First-principles data

At the r2SCAN level, Ca$_{2}$RhGa$_{3}$ in R$\bar{3}$m, No. 166 shows an interband ε2 (3 eV) of 11 and an interband ε2 (5 eV) of 6.5.
At the r2SCAN level, Ca$_{2}$PdGe in P2$_{1}$/m, No. 11 shows an interband ε2 (3 eV) of 9.1 and an interband ε2 (5 eV) of 4.9.
At the r²SCAN+rVV10 level, InZrSe$_{2}$ in C2/m, No. 12 shows an interband ε2 (3 eV) of 7.0 and an interband ε2 (5 eV) of 12.
At the r2SCAN level, SrPdP in P$\bar{6}$m2, No. 187 shows an interband ε2 (0.5 eV) of 0.03, an interband ε2 (0.75 eV) of 2.0, an interband ε2 (1 eV) of 25, an interband ε2 (1.25 eV) of 6.0, an interband ε2 (1.5 eV) of 1.8 and an interband ε2 (2 eV) of 7.5.